First-principles data

r2SCAN+rVV10 run on (101) surface of α-cristobalite SiO2 with 4.9 Q³ silanols/nm², band of the O-H stretch of OH bonded to Si (one mode per cell) at the reacting site after the step O-HfI3* + H2S → O-HfI2(SH)* + HI (earlier: HfI4 binds at O-H and loses I as HI), computational cell 1.6 nm² in area (remark: not checked against measurements; the product may have lower forms) finished: IR band intensity per simulation cell (electric field along the surface normal) = 3.5 km/mol
DFT (PBEsol) run on AlN(10-10), with one NH2 on each top Al and one H on each top N, band of the bend of NH bonded to Al and Hf (mixed with the Al-N stretch of NH2 bonded to Al; the higher in wavenumber of 2 such; one mode per cell) at the reacting site after the step N-H* + N-Hf(NH2)3* → (N)2Hf(NH2)2* + NH3 (earlier: HfCl4 binds at N-H and loses Cl as HCl, then NH3 replaces the grafted group's Cl with NH2, releasing HCl (three times)), 0.9 nm² cell (remark: not checked against measurements; the product may have lower forms; rough, from few k-points) finished: integrated IR absorption intensity per cell, summed over both in-plane polarisations = 620 km/mol